formula  space group  case  method  remark  result
single Mo adatom on free-standing pristine graphene  -  -  r2SCAN+rVV10  this method missed its lab check  E_ads at the most favorable site, referenced to the isolated atom, positive for binding 0.30 eV; relative energy of the permeation transition state (reference: isolated atom) 7.02 eV; adsorption energy at the most stable site relative to bulk Mo, negative if more stable than the bulk 5.70 eV; transition-state energy of through-layer migration, bulk molybdenum as reference 13.02 eV
one Co atom on defect-free freestanding single-layer 1H-NbS₂  -  -  r2SCAN+rVV10 on rev-vdW-DF2 geometries  this method missed its lab check; noisy, as this method makes the sheet falsely magnetic  E_ads at the most favorable site, referenced to the isolated atom, positive for binding 3.96 eV; relative energy of the permeation transition state (reference: isolated atom) -1.51 eV
cubic copper  Fm3̄m  substitutional Si-Cl pair (both on Cu sites), 108-site cell, d_pair = 4.53 Å, site-to-site distance 4.37 Å, 2 host neighbors in common  RPBE on rescaled r2SCAN geometries  the same calculation in r2SCAN missed its lab check on indium's pairs in Cu and Ag  binding energy of the complex (positive if association is favoured) -0.023 eV
one Cu atom on free-standing monolayer h-BN with a single B vacancy  -  -  RPBE on r2SCAN+rVV10 geometries  the same calculation in r2SCAN+rVV10 missed its lab check  E_ads at the most favorable site, referenced to the isolated atom, positive for binding 5.50 eV; relative energy of the permeation transition state (reference: isolated atom) -4.93 eV; ΔE at the most stable site, relative to an adatom on the defect-free sheet -5.62 eV; energy of the penetration transition state referenced to the adatom on the pristine sheet -5.04 eV